First-principles data

| Formula | Space group | Case | Method | Seebeck coefficient at 300 K (doping 1e+18 per cm³) [μV/K] | Seebeck coefficient at 300 K (doping 1e+19 per cm³) [μV/K] | Seebeck coefficient at 300 K (doping 1e+20 per cm³) [μV/K] |
|---|---|---|---|---|---|---|
| KAlTe2 | I4/mcm | n-type carriers | r²SCAN with spin–orbit coupling | -360 | -175 | -55 |